Formula  Space group  Case  Theory  Remark  Bulk modulus [GPa]  experimental value
RuCr  No. 221  -  PET-OMat-S (machine-learned potential)  -  144  -
InHO  No. 2  -  rev-vdW-DF2  -  27  -
ZnMg5S4TeSe  No. 6  -  PET-MAD-S 1.6 (machine-learned potential)  -  54  -
In3AgZr4  No. 123  -  GGA-PBEsol  -  108  -
Ag2Pd5Se  No. 107  -  HSE  -  111  -
Au2CuPbTe4  I-42m  -  PET-MAD-S 1.6 (machine-learned potential)  -  50  -
RhLi4O4  No. 87  -  HSE  -  69  -
Ga3In3Sb5As  No. 6  -  PET-MAD-S 1.6 (machine-learned potential)  -  44  -
Laves phase Bi2K  -  -  GGA-PBEsol  -  35  -
AgIn2Sb  No. 123  -  PET-OMat-S (machine-learned potential)  doubtful: it relaxed to a cell whose proportions differ from the given one's by over 8%  51  -
In4HfSc  No. 216  -  GGA-PBEsol  -  83  -
ZnCo2Gd3  No. 123  in the Lu3Co2Zn lattice  r²SCAN  -  100  -
Al  Fm-3m  -  EAM (force field)  -  81  bulk modulus = 76 GPa (polycrystal, average value)
ZnCd3S2Te2  No. 160  -  MACE-MPA-0 (machine-learned potential)  -  43  -
CrIrTlO6  No. 149  -  SevenNet-0 (machine-learned potential)  -  82  -
Rh6NbHf3Y2  No. 107  -  PET-OMat-S (machine-learned potential)  -  129  -